{"compound": "Co1 Pt4 V5", "space_group": "P4/mmm", "method": "SevenNet-0 (machine-learned potential)", "K0 [GPa]": 256}
{"compound": "Al3 Au1 Sc2", "space_group": "P63/mmc", "method": "PBEsol", "K0 [GPa]": 107}
{"compound": "As3 P1 Si4 Ta2 V2", "space_group": "I4mm", "method": "SevenNet-0 (machine-learned potential)", "K0 [GPa]": 140}
{"compound": "Br1 Cl4 Cs2 Ge1 I1", "space_group": "I4mm", "method": "PET-OMat-S (machine-learned potential)", "K0 [GPa]": 8}
{"compound": "Ge1 P3 Sb1 Si1 Zn2", "space_group": "P1", "method": "r2SCAN", "K0 [GPa]": 77}
{"compound": "Co2Pt2NiAl", "space_group": "P4mm", "method": "PBEsol", "K0 [GPa]": 224}
{"compound": "Sr2PdAg", "space_group": "P4/mmm", "method": "PBEsol", "K0 [GPa]": 40}
{"compound": "RbCaH3", "space_group": "Pm-3m", "method": "r2SCAN", "K0 [GPa]": 26}